Calculated properties

Hf3Zr2S8Te2 (P-3m1), neutral S-on-Te antisite, 45-atom cell
functional: r2SCAN+D3(BJ)
mean radial shift ⟨Δr⟩ of the defect's first neighbours (negative if inward): -0.077 angstrom
largest host-atom relaxation distance: 0.079 angstrom

Cr₂WTa (P4/mmm, tetragonal), neutral Ta vacancy defect, calculated in a cell of 32 atoms
functional: r2SCAN
mean radial shift ⟨Δr⟩ of the defect's first neighbours (negative if inward): -0.042 angstrom
largest host-atom relaxation distance: 0.043 angstrom

CrTi₄CN₄ (C2/m, monoclinic), neutral Ti vacancy defect (next to 1 C and 5 N), calculated in a cell of 30 atoms
functional: r2SCAN
remark: not the ground state
mean radial shift ⟨Δr⟩ of the defect's first neighbours (negative if inward): 0.090 angstrom
largest host-atom relaxation distance: 0.120 angstrom

SnSTe (I41md), neutral S-on-Sn antisite, 24-atom cell
functional: r2SCAN
mean radial shift ⟨Δr⟩ of the defect's first neighbours (negative if inward): 0.097 angstrom
largest host-atom relaxation distance: 0.341 angstrom

HfV2P (Cmcm), neutral P vacancy, 24-atom cell
functional: r2SCAN
mean radial shift ⟨Δr⟩ of the defect's first neighbours (negative if inward): -0.025 angstrom
largest host-atom relaxation distance: 0.069 angstrom

Ge2TeS2 (Cc), neutral Ge vacancy (4-fold site), 30-atom cell
functional: r2SCAN
mean radial shift ⟨Δr⟩ of the defect's first neighbours (negative if inward): -0.077 angstrom
largest host-atom relaxation distance: 1.517 angstrom

Ni₃Pt₅Si₈ (Pm, monoclinic), neutral Si vacancy defect (site 7 of 8), calculated in a cell of 32 atoms
functional: r2SCAN
mean radial shift ⟨Δr⟩ of the defect's first neighbours (negative if inward): 0.012 angstrom
largest host-atom relaxation distance: 0.120 angstrom

SbTe₅ (P2/m, monoclinic), neutral Te vacancy defect (next to 6 Te), calculated in a cell of 48 atoms
functional: r2SCAN
mean radial shift ⟨Δr⟩ of the defect's first neighbours (negative if inward): -0.066 angstrom
largest host-atom relaxation distance: 0.265 angstrom

Sn₂ZrHf₂Se₁₀ (P1̄, triclinic), neutral Se vacancy defect (next to 1 Sn and 2 Zr), calculated in a cell of 30 atoms
functional: rVV10
mean radial shift ⟨Δr⟩ of the defect's first neighbours (negative if inward): 0.317 angstrom
largest host-atom relaxation distance: 0.355 angstrom

CuCoAc₂O₆ (C2/m, monoclinic), neutral Cu vacancy defect, calculated in a cell of 40 atoms
functional: PBEsol
mean radial shift ⟨Δr⟩ of the defect's first neighbours (negative if inward): 0.095 angstrom
largest host-atom relaxation distance: 0.148 angstrom

rock-salt SnAs (Fm3̄m, cubic), neutral Sn vacancy defect, calculated in a cell of 32 atoms
functional: r2SCAN
mean radial shift ⟨Δr⟩ of the defect's first neighbours (negative if inward): 0.081 angstrom
largest host-atom relaxation distance: 0.081 angstrom

HfTi3Ni4Si4 (P-43m), neutral Ni-on-Ti antisite, 24-atom cell
functional: r2SCAN
mean radial shift ⟨Δr⟩ of the defect's first neighbours (negative if inward): -0.015 angstrom
largest host-atom relaxation distance: 0.017 angstrom

Sr2PdZn (R3m), neutral Pd-on-Zn antisite, 28-atom cell
functional: r2SCAN
mean radial shift ⟨Δr⟩ of the defect's first neighbours (negative if inward): 0.138 angstrom
largest host-atom relaxation distance: 0.138 angstrom

Al₂Mg₃GeO₈ (Cm, monoclinic), neutral O vacancy defect (site 6 of 8), calculated in a cell of 28 atoms
functional: r2SCAN
mean radial shift ⟨Δr⟩ of the defect's first neighbours (negative if inward): 0.013 angstrom
largest host-atom relaxation distance: 0.128 angstrom

BiCu₂KCl₆ (R3̄, rhombohedral), neutral K vacancy defect, calculated in a cell of 40 atoms
functional: r2SCAN
mean radial shift ⟨Δr⟩ of the defect's first neighbours (negative if inward): -0.075 angstrom
largest host-atom relaxation distance: 0.145 angstrom

Zn₂HgCd₃Te₆ (P1, triclinic), neutral Te vacancy defect (site 6 of 6), calculated in a cell of 36 atoms
functional: HSE06
mean radial shift ⟨Δr⟩ of the defect's first neighbours (negative if inward): -0.121 angstrom
largest host-atom relaxation distance: 1.820 angstrom